Calculated properties

Mo2Te2SeS, 2D form
functional: SCAN
mixing enthalpy ΔH_mix with respect to Mo2SeS3 and Mo2Te3Se in the same 2D structure: 6.023 meV atom⁻¹

Mo4TeSe2S5, 2D form
functional: PBEsol
mixing enthalpy ΔH_mix with respect to Mo2SeS3 and Mo2Te3Se in the same 2D structure: -1.045 meV atom⁻¹